Crystal, Space group, Case, Method, Remark, Result
Sr₂Pd₃CuSb₄, "P-4m2, no. 115", "bismuth dopant on an antimony site (site 3 of 3), 1 of 16 replaced", BEEF-vdW, doubtful: it includes the strain energy of another functional's geometry, energy of substitution 0.52 eV
Ti₂RuRh (110) surface, "Fm-3m, no. 225", 8.6-Å-thick slab, HSE06, -, DOS near EF (about ±0.2 eV) 0.421 states/eV per atom
ZrTi₂VSi₈, "Amm2, no. 38", "neutral vacancy on the silicon sublattice (next to 4 Si, 2 Ti and 2 V), 36-atom host supercell, chemical potentials taken from the elemental phases", PET-OMAD-S (machine-learned potential), -, defect formation energy 1.29 eV
Pb2Cd2SnSe5, R-3m, "(100) surface, 10.7 Å film", LAK, doubtful: it includes the strain energy of another functional's geometry, surface energy σ 0.36 J m⁻²
Fe₂Pt₃Ni, "P4/mmm, no. 123", -, HISS, -, DOS near EF (about ±0.2 eV) 0.305 states/eV per atom; spin polarisation of the electronic states near the Fermi level -28.21 %; maximum local spin moment 3.437 μ_B
AgZn₇Ga₄, "P-3m1, no. 164", "neutral vacancy on the silver sublattice, supercell size: 48 atoms", r2SCAN+D3(BJ), -, DOS near EF (about ±0.4 eV) 0.296 states/eV per atom
diindium pentatelluride (In₂Te₅), "C2/m, no. 12", "2D sheet, 3-layer slab", HSE06+D3, -, ionization energy 5.29 eV
Sr₂PdNiAs₄, "Pm, no. 6", "silver dopant on a palladium site, 1 of 4 replaced", GGA-PBEsol, "doubtful: the average over energy may be far from the value at the Fermi level itself, and can even change the other way", DOS near EF (about ±0.4 eV) 0.414 states/eV per atom
gallium niobate (GaNbO₄), "I4₁md, no. 109", "neutral niobium antisite on the gallium site, supercell size: 36 atoms", B1WC, -, calculated largest spacing between adjacent energy levels near the Fermi level 2.055 eV; calculated occupied-unoccupied gap 1.263 eV
MgNi₄Ga₃, "R-3m, no. 166", "indium dopant on a gallium site (8-fold site), 1 of 12 replaced", SevenNet-l3i5 (machine-learned potential), -, energy of substitution 0.69 eV
Cs2Li3Br5, C2/m, -, WC, doubtful: it includes the strain energy of another functional's geometry, heat of formation -1.76 eV atom⁻¹
Sr2Au3, Cmcm, -, LDA, -, calculated band gap 0.00 eV